DFT results

| crystal | space group | method | spectral extent of optical hyperbolicity [eV] | absorptive part ε$_{2}$ of the interband dielectric function averaged from 800 to 2500 nm |
|---|---|---|---|---|
| scandium selenide Sc$_{5}$Se$_{8}$ | C2/m | r2SCAN+rVV10 | 0.00 | 4.4 |
| Zr6FeGe2 | P-62m | r²SCAN | 0.00 | 43 |
| BaMg$_{9}$Al$_{3}$ intermetallic | C2/m | r²SCAN | 0.00 | 69 |
| Y6Pt5Cu | Immm | r²SCAN | 0.00 | 16 |
| La$_{4}$PdIn$_{3}$ intermetallic | P4/mmm | r²SCAN | 0.00 | 35 |
| VIrPtZn intermetallic | P4mm | r²SCAN | 0.00 | 44 |
| LaMg$_{4}$Rh intermetallic | Pmma | r²SCAN | 0.00 | 43 |
| Ag2InSiTe4 | Fmm2 | r2SCAN+rVV10 | 0.78 | 1.8 |
| magnesium palladium arsenide MgPd$_{6}$As$_{4}$ | P$\bar{6}$m2 | r²SCAN | 0.00 | 48 |
| U$_{2}$Co$_{2}$In intermetallic | P4/mbm | r²SCAN | 0.00 | 46 |
| Ba$_{2}$AgIn$_{2}$ intermetallic | C2/m | r²SCAN | 0.00 | 30 |
| calcium nickel gallium boride Ca$_{3}$Ni$_{6}$GaB$_{2}$ | R$\bar{3}$m | r²SCAN | 0.00 | 36 |